{"formula": "hexagonal AuN3Zr4", "sg": "P6_3/mmc, hexagonal", "xc": "r²SCAN", "a [Å]": 3.269, "c lattice constant [Å]": 24.62}
{"formula": "delafossite CuInO2", "sg": "R-3m, rhombohedral", "case": "sulfur replacing oxygen (S(O)), dopant: S, 12.5%", "xc": "HSE", "a [Å]": 3.371, "c lattice constant [Å]": 17.51, "average distance from the dopant atom to the nearest neighboring atom [Å]": 2.133, "lattice volume change on a per-atom basis [%]": 4.209}
{"formula": "tetragonal CaCo4Ge4La", "sg": "P4/mmm, tetragonal", "xc": "r²SCAN", "a [Å]": 3.980, "c lattice constant [Å]": 10.41}
{"formula": "orthorhombic ordered In0.375Ga0.25Al0.375As", "sg": "P222, orthorhombic", "case": "magnesium replacing indium (Mg(In)) (site 2 of 3), 1 in every 6 substituted", "xc": "r²SCAN", "a [Å]": 5.791, "unit cell dimension b [Å]": 5.793, "c lattice constant [Å]": 11.78, "average nearest-neighbor distance at the 4-coordinate dopant site [Å]": 2.591, "lattice volume change on a per-atom basis [%]": -0.429}
{"formula": "β-BiNbO4", "case": "molybdenum replacing niobium (Mo(Nb)) (site 2 of 2), 1 in every 4 substituted", "xc": "r²SCAN", "a [Å]": 5.608, "unit cell dimension b [Å]": 7.712, "c lattice constant [Å]": 7.737, "average nearest-neighbor distance at the 6-coordinate dopant site [Å]": 1.962, "lattice volume change on a per-atom basis [%]": -1.617}
{"formula": "rhombohedral Mg2MnO6Pb", "sg": "R3, rhombohedral", "xc": "GGA-PBEsol", "a [Å]": 5.185, "c lattice constant [Å]": 13.87, "ρ [g/cm³]": 6.276, "average nearest-neighbor distance ⟨d_NN⟩ [Å]": 1.956, "mean bond length at the Mg site for 6-fold coordination [Å]": 2.088}
{"formula": "rhombohedral AuBBa2Pd6", "sg": "R-3m, rhombohedral", "case": "silver replacing palladium (Ag(Pd)), 1 in every 24 substituted", "xc": "r²SCAN", "a [Å]": 5.909, "c lattice constant [Å]": 20.03, "average distance from the dopant atom to the nearest neighboring atom [Å]": 2.296, "lattice volume change on a per-atom basis [%]": 0.434}
{"formula": "CuTi2Te4", "sg": "I41/amd", "case": "Hf substituting for Ti, 1 in 8", "xc": "r²SCAN", "a [Å]": 8.071, "c lattice constant [Å]": 11.41, "average nearest-neighbor distance at the 6-coordinate dopant site [Å]": 2.871, "lattice volume change on a per-atom basis [%]": 1.289}